| Formula | Symmetry | System | Functional | Remark | Defect formation enthalpy ΔH$_{f}$ [eV] |
|---|---|---|---|---|---|
| Hf$_{2}$Ta$_{3}$NbC$_{6}$ | P$\bar{1}$, no. 2 | neutral antisite Ta on the Hf sublattice, 24-atom supercell, elemental reference states | DFT-PBEsol | - | 0.8 |
| In4Ga4S3Se5 | P3m1 | neutral In vacancy (site 4 of 4), 48-atom cell, from the pure elements | mBEEF | doubtful: it includes the strain energy of another functional's geometry | 3.0 |
| In5P4As | C2/m | neutral In vacancy (site 1 of 3), 30-atom cell, from the pure elements | SevenNet-0 (machine-learned potential) | - | 1.1 |
| CaYAgCu | F$\bar{4}$3m, no. 216 | neutral antisite Ca on the Y sublattice, 32-atom supercell, elemental reference states | DFT-PBEsol | - | 0.1 |
| Mg$_{4}$La$_{2}$IrCu | Amm2, no. 38 | neutral Mg vacancy (next to 2 Cu, 1 Ir, 5 La and 4 Mg), 24-atom supercell, elemental reference states | r2SCAN+SOC | doubtful: it includes the strain energy of another functional's geometry | 1.6 |
| Y$_{2}$ScZn | P4mm, no. 99 | neutral C interstitial, 32-atom supercell, elemental reference states | DFT-PBEsol | - | -1.0 |
| RhPt$_{2}$Zn$_{4}$ | I4/mmm, no. 139 | neutral N interstitial, 28-atom supercell, elemental reference states | DFT-PBEsol | - | 2.4 |
| Ag$_{2}$CdGeTe$_{4}$ | I$\bar{4}$, no. 82 | neutral antisite Cd on the Ge sublattice, 32-atom supercell, elemental reference states | MACE-MPA-0+D3(BJ) (machine-learned potential) | - | 0.2 |
| LiAg$_{3}$I$_{4}$ | I$\bar{4}$2m, no. 121 | neutral I self-interstitial, 32-atom supercell, elemental reference states | vdW-DF3-opt1 | doubtful: it includes the strain energy of another functional's geometry | 0.5 |
| Hf$_{6}$CN | P$\bar{3}$1c, no. 163 | neutral C self-interstitial, 32-atom supercell, elemental reference states | vdW-DF3-opt2 | doubtful: it includes the strain energy of another functional's geometry | -1.8 |
| orthorhombic Sr2Si | Pnma | neutral H interstitial, 24-atom cell, Sr-rich | PET-OMat-S (machine-learned potential) | - | 0.1 |
| AgBrCl | - | neutral antisite Br on the Cl sublattice in a sheet, 36-atom supercell, elemental reference states | optB88-vdW | doubtful: it includes the strain energy of another functional's geometry | 0.1 |
| HfSSe | - | neutral S vacancy in a sheet, 36-atom supercell, elemental reference states | DFT-PBEsol | - | 3.3 |
| NbWMo$_{2}$ | P4/mmm, no. 123 | neutral H interstitial, 32-atom supercell, elemental reference states | PET-OMAD-S (machine-learned potential) | - | 0.2 |
| HfNb2B4 | Immm | neutral O interstitial, 35-atom cell, from the pure elements | DFT (r2SCAN) | - | 0.0 |
| La$_{2}$Ag$_{3}$CuAl$_{4}$ | P$\bar{4}$m2, no. 115 | neutral antisite Cu on the Ag sublattice (4-fold site), 40-atom supercell, elemental reference states | DFT (r2SCAN) | - | -0.1 |
| Zr$_{4}$IrPt | P4/mcc, no. 124 | neutral Pt self-interstitial, 24-atom supercell, elemental reference states | DFT-PBEsol | - | 0.8 |
| CdZn$_{7}$Se$_{2}$Te$_{6}$ | Pmm2, no. 25 | neutral Zn vacancy (site 2 of 5), 32-atom supercell, elemental reference states | DFT-PBEsol | - | 2.1 |
| Ta$_{2}$Ru$_{3}$In | P4/mmm, no. 123 | neutral Ta vacancy, 24-atom supercell, elemental reference states | hybrid DFT (HSE06) | doubtful: it includes the strain energy of another functional's geometry | 1.4 |
| MgY$_{3}$N | Pm$\bar{3}$m, no. 221 | neutral N vacancy, 40-atom supercell, elemental reference states | PET-OMat-S (machine-learned potential) | - | 4.0 |
| Nb$_{3}$W$_{4}$Mo | P4/mmm, no. 123 | neutral Nb vacancy (site 2 of 2), 32-atom supercell, elemental reference states | hybrid DFT (HSE06) | doubtful: it includes the strain energy of another functional's geometry | 5.7 |
| ScHfPt | Pnma, no. 62 | neutral antisite Sc on the Pt sublattice, 24-atom supercell, elemental reference states | hybrid DFT (HSE06) | doubtful: it includes the strain energy of another functional's geometry | 5.7 |
| Sr$_{2}$Au$_{4}$InGa$_{3}$ | P$\bar{4}$m2, no. 115 | neutral Au vacancy (site 3 of 3), 30-atom supercell, elemental reference states | hybrid DFT (HSE06) | doubtful: it includes the strain energy of another functional's geometry | 1.4 |
| TiMoNi$_{2}$Al$_{4}$ | Pmm2, no. 25 | neutral Mo vacancy, 32-atom supercell, elemental reference states | DFT (LDA) | doubtful: it includes the strain energy of another functional's geometry | 1.6 |